{"formula": "B2Rh5Y3", "sg": "P4/mbm, #127", "xc": "r²SCAN", "calculated band gap [eV]": 0.00}
{"formula": "CaInRbTe3", "sg": "Cmcm, #63", "xc": "r²SCAN+rVV10", "band centre from the valence band top (filled shells, Te 5s) [eV]": -10.23, "electrons per atom (filled shells, Te 5p)": 4.8, "band centre from the valence band top (filled shells, Te 5p) [eV]": -1.60}
{"formula": "BiCuHf2", "sg": "P21/m, #11", "xc": "r²SCAN", "unscreened plasma energy of free electrons [eV]": 3.34, "least unscreened plasma energy over polarisations [eV]": 1.88, "lowest plasmon [eV]": 15.93, "sunlight absorbed by an opaque piece [%]": 51, "daylight through a 10 nm film [%]": 28, "width of hyperbolic range [eV]": 0.00}
{"formula": "As4Ir3MgSr2", "sg": "P-4m2, #115", "xc": "r²SCAN", "resistivity times mean free path along worst axis [×10⁻¹⁶ Ω m²]": 32.6}